First-principles data

| Compound | Symmetry | Method | Enthalpy of formation [eV per atom] |
|---|---|---|---|
| monoclinic CsAuCd2P2 | C2/m | r2SCAN+rVV10 | -0.32 |
| orthorhombic Re2Rh | Cmcm | r2SCAN meta-GGA | -0.15 |
| rhombohedral CuCr2Se3Br | R-3m | r2SCAN meta-GGA | -0.73 |
| CoMn2Br6 | Pnnm | r2SCAN+U | -1.03 |
| tetragonal Ta4Os4Rh | I4/mmm | DFT (PBE) | -0.14 |
| monoclinic Mn2PN3 | Cc | r2SCAN+rVV10 | -0.72 |
| AgMnO2 | C2/m | DFT (PBE) | -1.11 |
| tetragonal Ti5FeSb2 | I4/mcm | r2SCAN meta-GGA | -0.44 |